Computed values

According to DFT (r2SCAN), Co3GaC (Pm-3m) has a μ0M of 0.65 T and a spin polarisation at the Fermi level of -2 %.
At the DFT (r2SCAN) level, rhombohedral Lu6IrO12 (R-3) shows an electron effective mass in the ab plane of 15 m0 and an effective electron mass in the c direction of 27 m0.
According to DFT (r2SCAN), orthorhombic PdAu2Al6 (Immm) has a N(EF) of 0.32 per eV per atom.
According to DFT (r2SCAN), Sb-121 Moessbauer spectrometry of monoclinic Ni3Sn5Sb (P2/m) has an isomer shift (IS) at the Sb site relative to InSb of -0.73 mm/s, a Sb quadrupole coupling constant of -5.98 mm/s, an EFG tensor eigenvalue Vzz for Sb of 13.6 ×10²¹ V/m² and an EFG asymmetry (Sb) of 0.92.
According to DFT (r2SCAN), monoclinic NaNdSiS4 (P21/m) has a ΔEf of -1.56 eV atom⁻¹.
At the r2SCAN+rVV10 level, triclinic TeSe (P1) shows a ΔEf of -0.01 eV atom⁻¹.
At the DFT (r2SCAN) level, monoclinic Ca2PtSnO6 (P21/c) shows a number of electrons in occupied 5d states per Pt atom of 7.6, a DOS-weighted average of E − E_VBM over occupied Pt 5d states of -3.74 eV, a number of electrons in occupied 5s states per Sn atom of 0.6, a DOS-weighted average of E − E_VBM over occupied Sn 5s states of -7.57 eV, a number of electrons in occupied 5p states per Sn atom of 0.9 and a DOS-weighted average of E − E_VBM over occupied Sn 5p states of -5.01 eV.
At the DFT (r2SCAN) level, orthorhombic SrTi2N3 (Immm) shows an elastic stiffness constant C44 of 117 GPa, an elastic stiffness constant C55 of 63.9 GPa and an elastic stiffness constant C66 of 157 GPa.